1. CoIr4 (space group I4/m): PBEsol transverse speed of sound in a polycrystal 3.201 km/s, elastic Debye temperature 445.4 K
2. RhWTi2, thin (110)-oriented layer, about 9 Å thick, with Cr for the outermost Ti: r2SCAN (remark: doubtful) work function 4.51 eV
3. ordered WSe1.5Te0.5 (space group P2/m), freestanding sheet, 1 layer: rVV10 hole mass (harmonic mean over directions) 0.476 m_e
4. Si6C5Ge (space group P-4m2), neutral Li in an interstitial position (Li_i), 48-atom cell: GFN1-xTB (tight binding) density of states within about 0.4 eV of the Fermi level 0.060 states/eV per atom